DFT results

crystal & symmetry & case & measured & functional & remark & result \\
\hline
Hf$_3$Sn & P6$_3$/mmc & same cell size and shape as Ti$_3$Sn & - & DFT (r2SCAN) & - & mean density of states in a window of roughly ±0.2 eV centred on E$_F$ 0.609 states/eV per atom \\
SnGe$_5$SeTe$_5$ & Cm & +3% axial strain in the [001] direction & - & DFT (PBEsol) & doubtful: the cells may differ in a second way, such as a distortion that only some of them made, so their differences needn't come from the stated change & directionally averaged hole effective mass (harmonic mean) 0.137 m0; strain energy E$_s$ 0.797 meV atom⁻¹; uniaxial stress σ (positive in tension) 0.478 GPa \\
La$_5$Cd$_2$Sn & I4/mcm & ε$_{biax}$ = -3.6% in the (001) plane & - & mBEEF & - & mean density of states in a window of roughly ±0.4 eV centred on E$_F$ 1.317 states/eV per atom \\
Na2TlInCl4 & Imma & - & - & DFT (PBEsol) & - & electron effective mass 0.54 m0 \\
Mg$_3$La$_4$Ag & P4/mmm & - & - & SCAN & doubtful: it includes the strain energy of another functional's geometry & formation enthalpy -0.18 eV/atom \\
Hf$_2$PtSe$_3$Te$_3$ & Cm & -0.8% axial strain in the [100] direction & - & HSE06+D3 & - & calculated minimum direct energy gap 0.846 eV; strain energy E$_s$ 0.166 meV atom⁻¹; uniaxial stress σ (positive in tension) -0.198 GPa \\
Ta$_5$VRhNi & Pmm2 & - & - & DFT (r2SCAN) & - & calculated band gap 0.00 eV \\
LaCrC2 & Amm2 & - & - & PBEsol+SOC & - & calculated band gap 0.00 eV \\
NbW$_3$Se$_8$ & Imm2 & - & - & rev-vdW-DF2 & - & cell volume per atom 20.9 A^3/atom \\
In2NP & P3m1 & P3m1 order with 50% unlike pairs & - & DFT (r2SCAN) & - & cell length a 3.840 angstrom; lattice parameter c 12.77 angstrom; density 5.592 g/cm3; avg. NN distance r$_{NN}$ 2.275 angstrom \\
Ni$_4$In$_3$Sn$_2$Sb & P3m1 & - & - & revTPSS & - & calculated band gap 0.00 eV \\
Al$_5$As$_2$Sb$_3$ & R$\bar{3}$m & -2% axial strain in the [0001] direction & - & DFT (r2SCAN) & - & cell volume per atom 21.2 A^3/atom \\
Ca4Hf3O10 & I4/mmm & - & - & SCAN0 & - & calculated band gap 6.26 eV \\
IrCo$_{12}$Ga$_3$ & P4/mmm & - & - & DFT (r2SCAN) & - & mean density of states in a window of roughly ±0.4 eV centred on E$_F$ 0.702 states/eV per atom; spin polarisation in the vicinity of the Fermi level -52.55 %; largest atomic spin magnetic moment 1.812 Bohr magnetons \\
Mn4Co8SnPb3 & Pm-3m & +1.6% uniaxial strain along [001] & - & DFT (PBEsol) & - & cell volume per atom 13.4 A^3/atom \\
RhHf & Pm$\bar{3}$m & - & RhHf (phase not stated): band gap 0 eV (a metal, no gap) & rSCAN & - & calculated band gap 0.00 eV \\
LaIrAl$_6$ & P4/mmm & - & - & DFT (r2SCAN) & - & formation enthalpy -0.62 eV/atom \\
MnAu2Ag6 & P-1 & -2% uniaxial strain along [100] & - & SevenNet-l3i5 (machine-learned potential) & - & strain energy E$_s$ 0.612 meV atom⁻¹; uniaxial stress σ (positive in tension) -0.527 GPa \\
Ba$_4$GaTaO$_8$ & Cmmm & - & - & DFT (PBEsol) & doubtful & electron effective mass 0.52 m0 \\
Ga$_2$TeSe & P$\bar{3}$m1 & P$\bar{3}$m1 atomic arrangement with 0% mixed pairs & - & SCAN+rVV10 & - & energy per atom referenced to the P63mc atomic arrangement 1.042 meV atom⁻¹ \\
AgIn$_3$Sb$_3$ & I4mm & at 3 gigapascals & - & BEEF-vdW & - & cell volume per atom 25.4 A^3/atom \\
VTiTaGe3 & Imm2 & at 15 GPa & - & DFT (PBEsol) & - & cell volume per atom 15.2 A^3/atom \\
ReSTe & F$\bar{4}$3m & ε$_{biax}$ = +1% in the (111) plane & - & DFT (PBEsol) & - & strain energy E$_s$ 2.003 meV atom⁻¹; mean in-plane stress (negative in compression) 1.482 GPa \\
C$_8$H$_4$N$_2$S$_2$ & P2$_1$/c & at 4 gigapascals & - & rVV10 & - & minimum optical phonon frequency ω$_{min}$ at the Γ point (imaginary modes negative) 50.27 cm⁻¹ \\
TcPt$_3$O$_6$ & Cmmm & - & - & DFT (PBEsol) & - & calculated band gap 0.00 eV \\
NbW$_5$Mo & Fmm2 & - & - & DFT (PBEsol) & - & mean density of states in a window of roughly ±0.2 eV centred on E$_F$ 0.426 states/eV per atom; G$_{Hill}$ 136.4 GPa; polycrystalline Young's modulus (Hill) 354.6 GPa; Poisson's ratio (Voigt–Reuss–Hill average) 0.300; longitudinal sound velocity v$_l$ (polycrystalline) 5.364 km s⁻¹; transverse elastic wave velocity in the polycrystal 2.868 km s⁻¹ \\
Sr$_2$Ti$_3$O$_8$ & C2/m & - & - & DFT (r2SCAN) & - & cell length a 11.74 angstrom; cell parameter along the b axis 6.146 angstrom; lattice parameter c 5.132 angstrom; density 4.265 g/cm3; avg. NN distance r$_{NN}$ 2.012 angstrom; lattice parameter β (conventional cell) 110.0 ° \\
alpha-NbO$_2$ & I4$_1$/a & ε$_{biax}$ = +0.5% in the (001) plane & - & DSH & - & calculated minimum direct energy gap 1.696 eV \\
BaAu2SiSe4 & I222 & - & - & BLYP & - & directionally averaged hole effective mass (harmonic mean) 0.528 m0 \\
V$_2$MoNi & P4/mmm & at 1.5 gigapascals & - & WC & doubtful & average Fermi velocity 2.412 10⁵ m/s \\
ScRuZn$_5$ & P4/mmm & ε$_{biax}$ = +2.4% in the (001) plane & - & DFT (PBEsol) & - & cell volume per atom 16.5 A^3/atom \\
PtTiGeSi & P4mm & - & - & DFT-LDA & - & cell volume per atom 14.8 A^3/atom \\